An O atom (bonded to 1 In, 1 Ga and 2 Zn; 2.67 Å from the defect) at interstitial H (charge -1; as H on metal; nearest metals In at 1.8 Å, Zn at 1.9 Å, Zn at 2.1 Å, Zn at 2.3 Å and In at 3.2 Å) in non-crystalline InGaZnO4 formed by cooling at 3 kelvin per picosecond was studied in r²SCAN (remark: not checked against measurements; a learned potential made the glass; usually not the lowest form at this charge; includes a lasting rearrangement of the glass; without the cell's charged background, about 0.2 eV higher per unit of positive charge; with the core hole its sign may differ), where its initial-state ΔBE(O 1s) vs. the O mean in the defect-free film equals -0.05 eV and its initial-state O 1s core-level binding energy shift relative to the same atom in the defect-free structure equals -0.02 eV. Within r²SCAN, an O atom (bonded to 3 Ga; 2.88 Å from the defect) at an O vacancy (charge +2; the missing O was bonded to 1 In and 2 Ga; nearest metals Ga at 2.3 Å, In at 2.3 Å, Ga at 2.8 Å, Ga at 3.2 Å and Ga at 3.2 Å) in amorphous phase of In-Ga-Zn-O with 1:3:2 cation stoichiometry (remark: not checked against measurements; a learned potential made the glass; without the cell's charged background, about 0.2 eV higher per unit of positive charge; with the core hole its sign may differ) is found to have an initial-state ΔBE(O 1s) vs. the O mean in the defect-free film of 0.88 eV and an initial-state O 1s core-level binding energy shift relative to the same atom in the defect-free structure of 0.14 eV. Within r²SCAN, an O atom (bonded to 1 In and 2 Ga; 3.05 Å from the defect) at an O vacancy holding one H (charge -1; as H on metal; the missing O was bonded to 3 In and 1 Ga; nearest metals Ga at 2.0 Å, In at 2.3 Å, In at 2.3 Å, In at 2.8 Å and Zn at 3.5 Å) in amorphous In-Ga-Zn oxide (In:Ga:Zn = 3:2:1) (remark: not checked against measurements; a learned potential made the glass; it may ionize in a larger cell; metals trap two of the electrons, and in HSE06 such forms are almost never as stable as charge +1; includes a lasting rearrangement of the glass; without the cell's charged background, about 0.2 eV higher per unit of positive charge; with the core hole its sign may differ) is found to have an initial-state ΔBE(O 1s) vs. the O mean in the defect-free film of 0.02 eV and an initial-state O 1s core-level binding energy shift relative to the same atom in the defect-free structure of -0.37 eV. Within r²SCAN, an O atom (bonded to 1 In, 1 Ga and 1 Zn; to 1 In, 2 Ga and 1 Zn without the defect; 2.56 Å from the defect) at an O vacancy (charge 0; the missing O was bonded to 1 In, 1 Ga and 1 Zn; nearest metals Zn at 1.5 Å, Ga at 1.7 Å, In at 2.1 Å, Ga at 2.9 Å and Zn at 3.5 Å) in amorphous phase of In-Ga-Zn-O with 2:1:1 cation stoichiometry (remark: not checked against measurements; a learned potential made the glass; with the core hole its sign may differ) is found to have an initial-state ΔBE(O 1s) vs. the O mean in the defect-free film of 0.12 eV and an initial-state O 1s core-level binding energy shift relative to the same atom in the defect-free structure of -0.06 eV. Within r²SCAN, an O atom (bonded to 1 In and 2 Ga; 3.31 Å from the defect) at interstitial H (charge -1; as H on metal; nearest metals In at 1.9 Å, In at 1.9 Å, Ga at 2.8 Å, Ga at 2.9 Å and In at 3.2 Å) in amorphous phase of In-Ga-Zn-O with 4:2:3 cation stoichiometry (remark: not checked against measurements; a learned potential made the glass; usually not the lowest form at this charge; without the cell's charged background, about 0.2 eV higher per unit of positive charge; with the core hole its sign may differ) is found to have an initial-state ΔBE(O 1s) vs. the O mean in the defect-free film of 0.67 eV and an initial-state O 1s core-level binding energy shift relative to the same atom in the defect-free structure of -0.14 eV. Within r²SCAN, an O atom (bonded to 3 Ga; 2.88 Å from the defect) at an O vacancy holding one H (charge +1; as H on metal; the missing O was bonded to 1 In and 2 Ga; nearest metals Ga at 1.8 Å, In at 2.2 Å, Ga at 2.3 Å, Ga at 3.4 Å and Ga at 3.7 Å) in amorphous In-Ga-O with In:Ga = 1:5 (remark: not checked against measurements; a learned potential made the glass; without the cell's charged background, about 0.2 eV higher per unit of positive charge; with the core hole its sign may differ) is found to have an initial-state ΔBE(O 1s) vs. the O mean in the defect-free film of -0.08 eV and an initial-state O 1s core-level binding energy shift relative to the same atom in the defect-free structure of 0.15 eV. An O atom (bonded to 2 In and 1 Ga; 2.68 Å from the defect) at interstitial H (charge -1; as a hydroxyl; nearest metals Zn at 2.3 Å, Zn at 2.4 Å, Ga at 2.5 Å, In at 2.7 Å and In at 3.0 Å) in amorphous phase of In-Ga-Zn-O with 1:2:1 cation stoichiometry was studied in r²SCAN (remark: not checked against measurements; a learned potential made the glass; metals trap two of the electrons, and in HSE06 such forms are almost never as stable as charge +1; without the cell's charged background, about 0.2 eV higher per unit of positive charge; with the core hole its sign may differ), where its initial-state ΔBE(O 1s) vs. the O mean in the defect-free film equals -0.18 eV and its initial-state O 1s core-level binding energy shift relative to the same atom in the defect-free structure equals -0.10 eV. Within r²SCAN, an O atom (bonded to 4 Zn; 3.12 Å from the defect) at interstitial H (charge -1; as a hydroxyl; nearest metals Ga at 2.3 Å, Ga at 2.5 Å, Ga at 2.6 Å, Zn at 3.1 Å and Zn at 3.1 Å) in amorphous Ga-Zn oxide (Ga:Zn = 1:2) (remark: not checked against measurements; a learned potential made the glass; metals trap two of the electrons, and in HSE06 such forms are almost never as stable as charge +1; without the cell's charged background, about 0.2 eV higher per unit of positive charge; with the core hole its sign may differ) is found to have an initial-state ΔBE(O 1s) vs. the O mean in the defect-free film of -0.35 eV and an initial-state O 1s core-level binding energy shift relative to the same atom in the defect-free structure of -0.15 eV. An O atom (bonded to 3 In and 1 Ga; 3.70 Å from the defect) at interstitial H (charge -1; as H on metal; nearest metals In at 1.9 Å, In at 1.9 Å, In at 2.5 Å, In at 2.8 Å and Zn at 3.3 Å) in amorphous phase of In-Ga-Zn-O with 5:1:3 cation stoichiometry was studied in r²SCAN (remark: not checked against measurements; a learned potential made the glass; usually not the lowest form at this charge; without the cell's charged background, about 0.2 eV higher per unit of positive charge; with the core hole its sign may differ), where its initial-state ΔBE(O 1s) vs. the O mean in the defect-free film equals 0.25 eV and its initial-state O 1s core-level binding energy shift relative to the same atom in the defect-free structure equals -0.12 eV. An O atom (bonded to 4 In; 2.80 Å from the defect) at interstitial H (charge -1; as H on metal; nearest metals Zn at 1.8 Å, In at 1.9 Å, Zn at 2.0 Å, Zn at 3.0 Å and In at 3.1 Å) in amorphous In-Zn-O with In:Zn = 1:1 was studied in r²SCAN (remark: not checked against measurements; a learned potential made the glass; it may ionize in a larger cell; usually not the lowest form at this charge; without the cell's charged background, about 0.2 eV higher per unit of positive charge; with the core hole its sign may differ), where its initial-state ΔBE(O 1s) vs. the O mean in the defect-free film equals -0.33 eV and its initial-state O 1s core-level binding energy shift relative to the same atom in the defect-free structure equals -0.17 eV. An O atom (bonded to 1 Ga and 3 Zn; to 1 Ga and 2 Zn without the defect; 3.81 Å from the defect) at an O vacancy holding one H (charge -1; as H on metal; the missing O was bonded to 2 Ga and 2 Zn; nearest metals Ga at 1.3 Å, Zn at 1.8 Å, Zn at 2.1 Å, Zn at 3.2 Å and Zn at 3.4 Å) in amorphous Ga-Zn-O with Ga:Zn = 1:1 was studied in r²SCAN (remark: not checked against measurements; a learned potential made the glass; metals trap two of the electrons, and in HSE06 such forms are almost never as stable as charge +1; without the cell's charged background, about 0.2 eV higher per unit of positive charge; with the core hole its sign may differ), where its initial-state ΔBE(O 1s) vs. the O mean in the defect-free film equals -0.31 eV and its initial-state O 1s core-level binding energy shift relative to the same atom in the defect-free structure equals 0.07 eV. Within r²SCAN, an O atom (neighbours Zn at 1.97 Å (which has 4 O), Zn at 2.08 Å (5 O), In at 2.12 Å (5 O), In at 2.21 Å (6 O)) in amorphous In-Ga-Zn oxide (In:Ga:Zn = 4:1:1) (defect-free, quenched sample 4) (remark: not checked against measurements; a learned potential made the glass) is found to have an initial-state ΔBE(O 1s) vs. the O mean in the defect-free film of -0.17 eV.